First-principles data

Crystal & System & Functional & Remark & Result \\
\hline
amorphous Ga2O3 & O atom (bonded to 3 Ga at 1.85 to 1.99 Å), defect-free, quenched sample 7 & r2SCAN meta-GGA & such values missed their lab check; a learned potential made the glass & ¹⁷O C_Q 5.06 MHz; EFG tensor asymmetry 0.41 \\
amorphous In-Ga-Zn oxide (In:Ga:Zn = 2:1:2) & O atom (neighbours Ga at 1.82 Å (which has 4 O), Zn at 2.01 Å (4 O), In at 2.28 Å (5 O), In at 2.46 Å (6 O); 3.28 Å from the defect) at an O vacancy (charge +2; the missing O was bonded to 3 In; nearest metals In at 2.3 Å, In at 2.4 Å, In at 2.5 Å, Zn at 3.2 Å and In at 3.4 Å) & LAK on r²SCAN geometries & such values missed their lab check; a learned potential made the glass; includes a lasting rearrangement of the glass & ¹⁷O C_Q 2.78 MHz; EFG tensor asymmetry 0.67 \\
amorphous InGaZnO_x (In/Ga/Zn molar ratio 3/1/1) & O atom (bonded to 3 In and 1 Zn; 3.30 Å from the defect) at interstitial H (charge -1; as a hydroxyl; nearest metals In at 2.7 Å, In at 2.7 Å, In at 2.7 Å, In at 2.8 Å and Ga at 3.1 Å) & HSE06 on r²SCAN geometries & such values missed their lab check; a learned potential made the glass; metals trap two of the electrons, and in HSE06 such forms are almost never as stable as charge +1; includes a lasting rearrangement of the glass & ¹⁷O C_Q -1.63 MHz \\
non-crystalline In-Zn oxide of metal composition In:Zn = 1:3 & O atom (bonded to 4 Zn; 2.77 Å from the defect) at interstitial H (charge -1; as H on metal; nearest metals Zn at 1.6 Å, Zn at 1.7 Å, Zn at 2.8 Å, Zn at 3.1 Å and Zn at 3.2 Å) & LAK on r²SCAN geometries & such values missed their lab check; a learned potential made the glass; usually not the lowest form at this charge; includes a lasting rearrangement of the glass & ¹⁷O C_Q 1.80 MHz \\